DFT results

| Formula | Symmetry | Functional | Result |
|---|---|---|---|
| HgPtPd4Se | #123 | r2SCAN | width of the hyperbolic energy window 0.00 eV; CIELAB chroma C*_ab 3; CIELAB L* 81; a* value 1; color coordinate b* 3; lowest plasma energy ħω_p over all polarisations 3.24 eV |
| Au3CuNa2 | #166 | PBEsol | Allen–Dynes logarithmic average frequency 9.7 meV; product λ⟨ω²⟩ of EPC constant and mean square phonon frequency 29 meV² |
| KCuI2 | I4/mcm | r²SCAN+rVV10 | lowest optical phonon frequency 48 cm-1; highest phonon frequency at Γ with the non-analytical term correction 157 cm-1; Cu vibrational wavenumber (in phase with its own images) 98 cm-1 |
| ZrBCl | #164 | optB86b-vdW | ΔH_f -1.5 eV per atom |
| TlSe-type GaInSe2 | #140 | r²SCAN+rVV10 | density ρ 5.62 g/cm3; ΔE vs. competing phases 86 meV per atom; atomisation energy per atom 3.35 eV per atom; DOS at the Fermi level 0.03 per eV per atom |
| Bi2TlTe2 | #166 | r²SCAN+rVV10 | ΔH_f -0.2 eV per atom |
| Hg4Sb4O5Br6 | #14 | HSE06 | computed smallest valence-to-conduction band separation at the same k-point 3.30 eV |
| Li4NBr | R-3m | r2SCAN | magnetization M 0.0 μB/atom |